Calculated properties

1. SnGeS4, 2D slab, uniaxial strain of +2% in the sheet plane, transverse to the shortest primitive vector, no Poisson relaxation: WC electron affinity (EA) 5.98 eV